Computed values

Pd₄Se₃S₅ [P3m1] was studied in r2SCAN meta-GGA (remark: doubtful: it includes the strain energy of another functional's geometry), where its alloy formation enthalpy from the P3̄m1 parent compounds PdSe₂ and PdS₂ equals 5.357 meV/atom.